First-principles data

With RPBE, we obtain for O-vacancy defect near the interface between GeO2 and Ge(001) (2.1 Å into the amorphous GeO2 from interface 1, total charge 0, reaction: Ge-Ge + H2O → Ge-OH + H-Ge) (remark: one path at one site in one model; r2SCAN's zero-point terms may not suit the hybrids; not checked against measurements) a transition-state energy relative to the isolated neutral site and gas-phase H2O of 2.18 eV.

With RPBE, we obtain for a regular Si-O bond near the interface of HfO2/SiO2 on Si(110) (1.0 Å into the amorphous SiO2 from interface 1, the upper (110) face of Si against SiO2, total charge 0, reaction: among the atoms of Si-O + H2O, a step that breaks O-H and forms O-H, O-Hf and Si-O) (remark: one path at one site in one model; a more direct path may be much lower; may include a change elsewhere in the stack; not checked against measurements) a transition-state energy relative to the isolated neutral site and gas-phase H2O of 1.65 eV.

With RPBE, we obtain for a missing oxygen atom near the interface of o-HfO2(100) on a-SiO2 (5.0 Å into the amorphous SiO2 from interface 1, total charge 0, reaction: Si-Si + H2O → Si-OH + H-Si) (remark: one path at one site in one model; may include a change elsewhere in the stack; not checked against measurements) a transition-state energy relative to the isolated neutral site and gas-phase H2O of 1.37 eV.